{"compound": "SiCl2F2(ads) → SiCl2F(ads) + F(ads) on Si-terminated C54-phase TiSi2(111)", "method": "rev-vdW-DF2", "remark": "this method missed its lab check; DFT didn't follow the whole path", "energy barrier for the surface reaction from the adsorbed initial state [eV]": 0.67, "saddle-point energy with respect to the gaseous reactant [eV]": 0.36}
{"compound": "[CeF(OH)(H2O)5]+ (solvent: water)", "system": "distorted capped trigonal prismatic, doublet", "method": "B3LYP-D4/C-PCM with no outer waters", "distance from the most positive H to its bonded O atom [angstrom]": 0.971, "vibrational ZPE [kJ/mol]": 338.4, "number of atoms directly bonded to the cerium atom": 7}
{"compound": "surface reaction SiH(ads) → H(ads) + Si(ads) on Mo(110)", "method": "rev-vdW-DF2", "remark": "not checked against measurements", "surface reaction energy ΔE, each adsorbate in its own cell [eV]": -0.37}
{"compound": "C4H14N3 monocation in an aqueous medium", "system": "singlet, protonated at amine N; ligand, in any protonation state: diethylenetriamine", "method": "ωB97M-V/SMD//B3LYP-D4 with no outer waters", "highest occupied orbital eigenvalue εH [eV]": -9.642, "lowest unoccupied molecular orbital (LUMO) energy (state may be diffuse) [eV]": 1.203, "Gibbs energy of solvation in a continuum solvent [kJ/mol]": -244.8, "μ (center-of-mass origin) [D]": 1.46}
{"compound": "amorphous SiO2 with 4.1×10¹⁴ OH/cm²", "system": "reaction Al(iBu)3 → AlC8H18* + C4H9* (Al(iBu)3 = triisobutylaluminium), 1.45 nm² cell, gas at 10 Pa", "method": "transition-state theory on ωB97M-V//r2SCAN+rVV10", "remark": "r2SCAN+rVV10 missed its lab check on sticking probabilities; one patch of a glass that a learned potential made; the slab has a lower form; with estimated vibrations", "log10 of the surface reaction rate constant relative to the adsorbed state, k in s⁻¹, T = 250 °C": 0.1}
{"compound": "gas-phase dissociative ionization e⁻ + InCl2(SMe) → InCl(SMe) + Cl⁺ + 2 e⁻", "method": "CCSD(T)//ωB97X-D3(BJ)", "remark": "not checked against measurements", "thermochemical threshold at 0 K [eV]": 16.68}
{"compound": "unsaturated bond on a Ga atom bonded to three N atoms, close to the interface of SiO2 on the polar faces of GaN", "system": "0.7 Å into the GaN from interface 1, the Ga face, (0001), of GaN against SiO2, total charge 0, reaction: among the atoms of Ga• + HF, a step that breaks Ga-O, Ga-F, Ga-O and O-H and forms Ga-F and H-H", "method": "RPBE", "remark": "one path at one site in one model; may include a change elsewhere in the stack; not checked against measurements", "final-state energy on the reaction path, measured from the unreacted neutral dangling bond and isolated HF [eV]": -0.26, "reaction energy for infinitely separated reactants and products [eV]": 1.09}
{"compound": "initially bare Si0.5Ge0.5(100), with buckled dimers (p(2×2)), after adsorbing 3.3 HF per nm²", "system": "1.23 nm² cell", "method": "HSE06//r2SCAN+rVV10", "remark": "one random arrangement of the alloy; r2SCAN+rVV10 missed its lab check on level shifts", "ΔV_vac relative to the unmodified surface, referenced to the bulk-like potential in the slab interior [eV]": 0.49}